Calculated properties

At the r2SCAN ΔSCF level, a Hf atom (bonded to 1 H at 1.97 Å and 5 O at 1.99 to 2.26 Å; bonded to the added H; 3.2 Å into the monoclinic HfO2(001) from the electrode's outer plane) at interstitial H (1.8 Å into the monoclinic HfO2(001) from the electrode's outer plane) in a stack of (001)-oriented monoclinic HfO2 between (001)-oriented TaN electrodes (remark: atoms' shifts narrowly missed their lab check; one small model of the interface; the stack has a lower, rebuilt form; a final state screened by an electron from the metal, up to 1 eV under the poorly screened one; the oxide's binding energies are probably too high) shows a Hf 4f binding energy relative to gas-phase HfF4 (solid referenced to the Fermi level, gas to the vacuum level) of -8.03 eV.